zinc blende GaAs (F-43m, no. 216), gallium vacancy, charge -2, spin 1/2, about C3v symmetry, nucleus: Ga with 4 As at 2.44 to 2.49 Å, 5.97 Å from the atom with the most spin, mean of 3 alike / PBEsol on HSE06 geometries (remark: sensitive to the k-mesh; the isotropic part lacks core polarization) / gallium-69 contact hyperfine constant: 28.1 MHz / axial hyperfine coupling constant b of ⁶⁹Ga (with A∥ = a + 2b): 4.57 MHz
bare RuAl(110), N atom (bonded to 2 C and Si) of intact adsorbed SiH3(NEt2), coverage 1.00 per nm² / RPBE ΔSCF on r2SCAN+rVV10 geometries (remark: not checked against measurements; at best metastable, as a reacted form is lower) / core-level N 1s binding-energy shift (relative to N bonded to 2 C and Si in gaseous SiH3(NEt2), after adding the adsorbate-free surface's work function): -0.71 eV
loss of one H atom from adsorbed CHCHO to the W(110) surface, leaving CHCO* and H* / RPBE//rev-vdW-DF2 / transition-state energy relative to the adsorbed reactant: 0.51 eV
alpha-quartz SiO2 (P3_221, no. 154), carbon-on-oxygen substitution, q = -2, point group C1 / RPBE at r2SCAN's lattice / average C–Si bond length over 3 bonds to the defect C: 1.767 Å
decomposition of surface-bound cyclo[C(C(CH3)2)CH(O)CHC(CH2)CHCH] to adsorbed cyclo[C(C(CH2)(CH3))CH(O)CHC(CH2)CHCH] and adsorbed H over Ru(0001) / RPBE//rev-vdW-DF2 (remark: not checked against measurements) / ΔE_rxn (species adsorbed separately): -0.57 eV
Al5W (P6322), Al vacancy, the 2d Al site / r2SCAN + defect scattering theory (remark: not checked against measurements; only the initial slope, as a whole at.% may add far less) / direction-averaged residual resistivity per atomic percent in the dilute limit: 16.7 μΩ cm per at.% / specific residual resistivity along the a axis (dilute limit): 15.5 μΩ cm per at.% / out-of-plane (c-axis) residual resistivity per at.%, dilute limit: 19.2 μΩ cm per at.%
Al (Fm-3m), in shear on (001) along [100], other stresses relaxed / r2SCAN meta-GGA / change in volume when sheared to 1.4% strain: 0.0 % / change in volume when sheared to 3.5% strain: 0.1 % / change in volume when sheared to 7% strain: 0.5 % / change in volume when sheared to 10.5% strain: 1.2 % / change in volume when sheared to 14% strain: 1.9 %
a free-standing (110) film of 10 cation layers cut from rock salt (Fm-3m) AlN, bare / r2SCAN+rVV10 (remark: this method missed its lab check) / bulk-referenced out-of-plane strain between cation planes 1 and 2 (labeled from the surface, two-face average): -15.7 % / bulk-referenced out-of-plane strain between cation planes 2 and 3 (labeled from the surface, two-face average): 9.0 % / bulk-referenced out-of-plane strain between cation planes 3 and 4 (labeled from the surface, two-face average): -3.7 % / bulk-referenced out-of-plane strain between cation planes 4 and 5 (labeled from the surface, two-face average): 2.0 % / bulk-referenced out-of-plane strain between cation planes 5 and 6 (labeled from the surface, two-face average): -1.4 %
N occupying the oxygen site in underdense a-InGaZnO4 (ρ = 5.53 g cm⁻³), on the oxygen site formerly bound to zinc at 1.82 Å, gallium at 1.90 Å and indium at 2.21 and 2.49 Å / HISS (remark: a learned potential made the glass; not checked against measurements, and a related check on crystals missed; a single hole may be bound too weakly; one site in one model) / correlation energy U including structural relaxation: 1.23 eV
H-terminated Si(111) (one H per top Si atom) with 6.9 H per nm² additionally adsorbed, surface unit cell of 1.15 nm² / rev-vdW-DF2//r2SCAN+rVV10 (remark: a rebuilt layer, which a real surface needn't reach; r2SCAN+rVV10 missed its lab check on level shifts) / ΔV_vac relative to the unmodified surface, referenced to the bulk-like potential in the slab interior: 0.09 eV
reaction 6 Al(CH3CH(CH2)CH3)3(g) + 1/2 [ScBr3]2(g) → Al3Sc(s) + 3 Al(CH3CH(CH2)CH3)2Br(g) + 12 CH3C(CH2)CH3(g) + 6 H2(g) / ωB97M-V with measured sublimation enthalpies and rev-vdW-DF2's formation energy of the solid (remark: this method missed its lab check) / enthalpy change of the reaction at 298 K: 7.85 eV
gaseous VCl, name: vanadium monochloride / ωB97M-V//ωB97X-D3(BJ) (remark: not a one-electron transition, so may not be a spectrum's first strong band) / cation relaxation energy (E_relaxed − E_neutral geometry): -0.09 eV
sublimation 1/2 Al2(C8H15N2)2(Me)4(s) → AlC10H21N2(g) (C8H15N2 has SMILES CC(C)(C)N=C1CCC[N-]1), 4 formula units per primitive cell of the P21/c molecular crystal / r2SCAN+rVV10//rev-vdW-DF2 (remark: the same calculation in rev-vdW-DF2 missed its lab check on differences between like compounds) / static sublimation energy without vibrational contributions: 124.7 kJ/mol / enthalpy of sublimation at 298 K, estimated as the static sublimation energy minus 2RT: 119.8 kJ/mol
Ir(acac)(CO)* → Ir(CO)* + acac* on Ir(111), acac: acetylacetonate / r2SCAN+rVV10//rev-vdW-DF2 (remark: this method puts whole depositions too far uphill) / ΔE_rxn (species adsorbed separately): 0.31 eV
gallium zinc oxide (amorphous, 1 Ga per 5 Zn), O atom (bonded to 2 Ga and 1 Zn; 3.44 Å from the defect) at an O vacancy holding two H (charge +2; as one H on metal and a hydroxyl; the missing O was bonded to 2 Ga and 1 Zn; nearest metals Ga at 1.4 Å, Zn at 1.9 Å, Ga at 2.3 Å, Zn at 3.6 Å and Zn at 3.6 Å) / r2SCAN meta-GGA (remark: such values missed their lab check; a learned potential made the glass; includes a lasting rearrangement of the glass) / C_Q(¹⁷O): 5.84 MHz / quadrupolar asymmetry: 0.48
tetragonal ZrSiO4 (I4_1/amd, no. 141), fluorine-on-oxygen substitution / r2SCAN with HSE06 band edges (remark: this method missed its lab check) / highest stable charge state: 1 e / lowest stable net charge: -1 e
reaction Ti(C2H4)I3* → TiI3* + C2H4* on Al-terminated γ-TiAl(110) / optB88-vdW//rev-vdW-DF2 (remark: this method puts whole depositions too far uphill) / ΔE_rxn (species adsorbed separately): 0.41 eV
Cu (111), bare, tricarbonyl(trimethylenemethane)ruthenium adsorbed on a full inhibitor layer of butylphosphonic acid (bound by BuPO3H2 → PC4H10O3* + ½ H2; 5.4 per nm²), supercell area 1.48 nm², p_gas = 10 Pa / transition-state theory on optB88-vdW//r2SCAN+rVV10 (remark: not checked against measurements; with estimated vibrations) / common logarithm of the fraction of sites occupied by the intact molecule at equilibrium at 250 °C, disregarding reactions: -9.7
*CH3C(O)O + *O → *CH2C(O)O + *OH on Mo(321) / rev-vdW-DF2 (remark: not checked against measurements) / ΔE_rxn (species adsorbed separately): 0.47 eV
Al0.25Ga0.75N (10-10) surface, otherwise clean, reaction Mg(C5H5)2(g) + NH2* → NH(MgC5H5)* + C5H6(g) (exchange with a surface group; the two bonds swap partners) at a surface Ga atom, next to an H-covered N atom, in-plane cell area 1.29 nm² / rev-vdW-DF2//r2SCAN+rVV10 (remark: not checked against measurements; one random arrangement of the alloy) / overall reaction energy, from separated reactants to separated products: -1.78 eV / pre-desorption reaction energy, from separated reactants to adsorbed products: -2.30 eV / desorption energy of the gaseous product: 0.51 eV
polar o-Hf0.5Zr0.5O2 with 6.25% of the cations replaced by Cd and 3.12% of the O sites left vacant as compensation, zero stress, single Hf15Zr15Cd2O62 SQS, single domain, axis 1 ∥ long axis, axis 3 ∥ P (fluorite reference) / HSE06 hybrid DFT (remark: not checked against measurements) / elastic stiffness constant C44: 82 GPa / elastic stiffness constant C55: 74 GPa / elastic stiffness constant C66: 107 GPa
undercoordinated Si atom with three O neighbours near the interface in model 3 of SiO2 on Si(001), 3.6 Å deep in a-SiO2, measured from interface 2 / HSE06 hybrid DFT (remark: one site in one model; one charge is only metastable; this method missed its lab check) / thermodynamic transition level ε(0/-1) relative to the Si valence band maximum: 1.86 eV
a-InGaZnO (In:Ga:Zn = 2:2:1), O atom (of a hydroxyl; neighbours Zn at 2.00 Å (which has 4 O), In at 2.18 Å (6 O); H at 0.976 Å; 0.98 Å from the defect) at interstitial H (charge +1; as a hydroxyl; nearest metals Zn at 2.4 Å, Zn at 2.4 Å, In at 2.7 Å, In at 3.4 Å and Ga at 3.5 Å) / r2SCAN with a full core hole (remark: such values missed their lab check; a learned potential made the glass) / O K-edge absorption onset shift relative to the same atom without the defect: 1.85 eV / E_centroid(with defect) − E_centroid(without defect) for the same atom's O K-edge absorption: 0.62 eV
polar dissociation of an isolated SbCl3(OH2) molecule to SbCl2(OH2)⁺ and Cl⁻ by electron impact / PBE0-D3(BJ)//ωB97X-D3(BJ) (remark: not checked against measurements) / thermochemical reaction threshold ΔE(0 K): 7.06 eV